DFT results

MACE-MPA-0 (machine-learned potential) run on CdY2Ag (space group P4/mmm, no. 123), -1.2% biaxial strain in the (001) plane finished: lowest zone-center optical phonon frequency (negative if imaginary) = 79.30 1/cm
rVV10 run on 1T-PdSe2 (space group P-3m1, no. 164), at 2 GPa finished: lowest zone-center optical phonon frequency (negative if imaginary) = 101.2 1/cm
PBEsol run on Zr2CuAl (space group Pmmm, no. 47) finished: lowest zone-center optical phonon frequency (negative if imaginary) = 125.8 1/cm
r2SCAN run on Sc3SeS2 (space group Immm, no. 71) finished: lowest zone-center optical phonon frequency (negative if imaginary) = 54.01 1/cm